DFT results

1. Ca2PbTe3 (P-3m1): PET-OMAD-S (machine-learned potential) E_f -1.20 eV atom⁻¹
2. Au2SnSTe2 (P3m1): PET-MAD-S 1.6 (machine-learned potential) E_f -0.05 eV atom⁻¹
3. LiKMoO4 (I-4): r2SCAN meta-GGA E_f -2.24 eV atom⁻¹
4. AgInTe2O8 (C2/m): DFT-LDA (remark: doubtful: it includes the strain energy of another functional's geometry) E_f -1.07 eV atom⁻¹
5. CsKS (F-43m): MACE-MPA-0+D3(BJ) (machine-learned potential) E_f -1.11 eV atom⁻¹
6. MgCdVO4 (Cm): r²SCAN+D3(BJ) E_f -2.23 eV atom⁻¹
7. Fe2P-type Pt2Ge: r²SCAN+rVV10 (remark: doubtful: it includes the strain energy of another functional's geometry) E_f -0.37 eV atom⁻¹
8. Cu3Nb2O8 (P-1): BEEF-vdW (remark: not the ground state; doubtful: it includes the strain energy of another functional's geometry) E_f -1.67 eV atom⁻¹
9. NaLaTi2O6 (R3): SevenNet-l3i5 (machine-learned potential) E_f -3.03 eV atom⁻¹
10. ordered K0.5Na1.5Te (P-4m2): DFT-LDA (remark: doubtful: it includes the strain energy of another functional's geometry) E_f -0.91 eV atom⁻¹
11. Ti6Al2InN3 (C2/m): HSE06 hybrid DFT E_f -1.17 eV atom⁻¹
12. PdGeSe4 (P2/m): r2SCAN meta-GGA (remark: doubtful: it includes the strain energy of another functional's geometry) E_f -0.27 eV atom⁻¹
13. Ti3Cu2Pd (P4/mmm): r²SCAN-L (remark: doubtful: it includes the strain energy of another functional's geometry) E_f -0.16 eV atom⁻¹
14. PbHgBe2Te4 (P3m1): r2SCAN meta-GGA E_f -0.25 eV atom⁻¹
15. AgPS (Pnma): DFT (PBEsol) E_f -0.12 eV atom⁻¹
16. Zr4AgZn3 (P4/mmm): DFT (PBEsol) E_f -0.23 eV atom⁻¹
17. ordered CSi0.25Ge0.75 (R3m): r2SCAN meta-GGA E_f 0.81 eV atom⁻¹
18. BaSrZnN2 (I4mm): DFT-LDA E_f -0.90 eV atom⁻¹
19. Rb2NaAgTiSe4 (C222): r²SCAN+D3(BJ)-ATM E_f -1.24 eV atom⁻¹
20. CaHfF6 (Fm-3m): r²SCAN+rVV10+SOC E_f -4.14 eV atom⁻¹
21. GaAl2BP4 (Amm2): DFT (PBEsol) E_f -0.32 eV atom⁻¹
22. V3WRu2 (P4/mmm): DFT (PBEsol) E_f -0.22 eV atom⁻¹
23. Ba3In4O9 (R-3): r²SCAN+rVV10 (remark: doubtful: it includes the strain energy of another functional's geometry) E_f -2.34 eV atom⁻¹
24. SrHfN2 (P4/nmm): mBEEF E_f -1.61 eV atom⁻¹